DFT results

rhombohedral Al₆O (R3̄m)
functional: r²SCAN
computed band gap: 0.00 eV

monoclinic In₂GeSiO₇ (Cm), +0.75% (100) biaxial strain
functional: HSE06@PBE
computed band gap: 3.89 eV

hexagonal NbReS₂Se₂ (P6̄m2)
functional: r²SCAN
computed band gap: 0.00 eV

monoclinic HfPtSe₄ (P2/m)
functional: HSE
computed band gap: 0.54 eV

hexagonal AlBNSb (P6̄m2)
functional: revPBE+D3(BJ)
computed band gap: 0.00 eV

orthorhombic FeCo₂Ni₄Zn (Pmm2)
functional: vdW-DF2
computed band gap: 0.00 eV

orthorhombic PdGe
functional: optB88-vdW
computed band gap: 0.00 eV

cubic BiScO₃ (Pm3̄m), at 5 gigapascals
functional: HSEsol
computed band gap: 1.84 eV